Simulation summary

[DFT-r2SCAN] AlRu (space group Pm3̄m), Ta_Ru center, rich limits set by the pure elements or spontaneous vacancies, ignoring other compounds (remark: not checked against measurements): E_sol(Ta), Ru-rich, μ_Ta = E_bulk(Ta) = 0.52 eV, E_sol(Ta), Al-rich, μ_Ta = E_bulk(Ta) = -0.90 eV
[r2SCAN-D4/SMD//B3LYP-D4] aqueous cleavage of the Si-F bond of Si(OSiH3)(OH)2-F (a cluster model of fluorinated SiO2) by water, 3 further explicit waters, in pure water, associative path (remark: this method missed its lab check): Gibbs free energy barrier at 25 °C (largest rise from the reactants or any preceding minimum) = 62.3 kJ/mol, decadic logarithm of the Eyring–Polanyi rate per bond in s⁻¹ at 25 °C in neat water = 1.9
[ωB97M-V/SMD//B3LYP-D4 with no outer waters] aqueous conversion of [Ru(OH)5(H2O)]⁻ (octahedral, triplet) to [Ru(OH)5]⁻ (trigonal bipyramidal, singlet), balanced by liquid water (remark: not checked against measurements): change in standard Gibbs free energy at 25 °C = 14.1 kJ/mol
[HSE06 on r2SCAN+rVV10 geometries] Si-substituted HfO₂ (monoclinic, P21/c) with a Si cation fraction of 6.25%, clamped to the polar phase's (001) plane at -2% biaxial strain, in its own lowest orientation, one quasi-random Hf30Si2O64 cell (remark: not checked against measurements): ΔE vs. polar Pca21 film = -53.8 meV per formula unit